{"formula": "CaHf2O6Sr", "sg": "Pmn2_1, No. 31", "case": "oxygen-site fluorine (FO)", "xc": "the study of a defect in HSE06 (in r2SCAN+rVV10's lattice)", "EC − ED of the dopant (HSE06) [eV]": 0.04, "HSE06 acceptor ionisation energy of the defect, measured from the top of the valence band [eV]": 6.04, "deepest defect level from the nearest band edge (HSE06) [eV]": 0.04}
{"formula": "Li2O", "sg": "Fm-3m, No. 225", "case": "lithium-site magnesium (MgLi)", "xc": "the study of a defect in HSE06 (on r2SCAN's structures)", "EC − ED of the dopant (HSE06) [eV]": 0.49, "deepest defect level from the nearest band edge (HSE06) [eV]": 0.49}
{"formula": "MgNa2O12Si4Sn", "sg": "C2, No. 5", "case": "oxygen-site fluorine (FO)", "xc": "the study of a defect in HSE06 (on r2SCAN's structures)", "EC − ED of the dopant (HSE06) [eV]": 1.44, "HSE06 acceptor ionisation energy of the defect, measured from the top of the valence band [eV]": 4.24, "deepest defect level from the nearest band edge (HSE06) [eV]": 1.44}
{"formula": "Li2O4W", "sg": "Fd-3m, No. 227", "case": "lithium-site magnesium (MgLi)", "xc": "the study of a defect in HSE06 (on r2SCAN's structures)", "EC − ED of the dopant (HSE06) [eV]": 0.81, "deepest defect level from the nearest band edge (HSE06) [eV]": 0.81}
{"formula": "BeGa2O4", "sg": "Pnma, No. 62", "case": "oxygen-site fluorine (FO)", "xc": "a hydrogen-like model (on r2SCAN's band mass)", "remark": "a hydrogen-like estimate", "EC − ED of the dopant (HSE06) [eV]": 0.04, "deepest defect level from the nearest band edge (HSE06) [eV]": 0.04}
{"formula": "SrCaBe2O4", "sg": "Pc", "case": "F on O's site", "xc": "the study of a defect in HSE06 (with r2SCAN+rVV10's lattice and size correction)", "EC − ED of the dopant (HSE06) [eV]": 0.65, "HSE06 acceptor ionisation energy of the defect, measured from the top of the valence band [eV]": 5.93, "deepest defect level from the nearest band edge (HSE06) [eV]": 0.65}
{"formula": "ClHoO4W", "sg": "C2/m, No. 12", "case": "oxygen-site fluorine (FO)", "xc": "the study of a defect in HSE06 (on r2SCAN's structures)", "remark": "4f levels left out", "EC − ED of the dopant (HSE06) [eV]": 1.35, "HSE06 acceptor ionisation energy of the defect, measured from the top of the valence band [eV]": 3.95, "deepest defect level from the nearest band edge (HSE06) [eV]": 1.35}
{"formula": "B2Hg3O6", "sg": "R-3c, No. 167", "case": "oxygen-site fluorine (FO)", "xc": "the study of a defect in HSE06 (on r2SCAN+rVV10's structures)", "EC − ED of the dopant (HSE06) [eV]": 1.04, "HSE06 acceptor ionisation energy of the defect, measured from the top of the valence band [eV]": 2.85, "deepest defect level from the nearest band edge (HSE06) [eV]": 1.04}